Calculated properties

HSE06 + SOC predicts that a Ge/Si heterostructure on Si0.875Sn0.125(001) has an Ec(Si) - Ec(Ge) of -0.703 eV, an Ev(Ge) - Ev(Si) of 0.717 eV, a calculated Eg(Ge) of 0.694 eV and a calculated Eg(Si) of 0.708 eV. In the lab, the interface of Ge with Si shows a conduction band offset of 0.16 eV (in size, average, amorphous or crystalline overlayers on (111), photoemission). In the lab, the interface of Si with Ge shows a valence band offset of 0.228 eV (in size, 298 K, n-Ge on p-Si heterojunction, capacitance-voltage).

r2SCAN+rVV10 predicts that Fd-3m TiW(110) [bcc (110)] on F-43m ZnS(110) has a minimum distance across the interface d_min of 2.41 Å and an interface dipole Δ of 0.459 eV.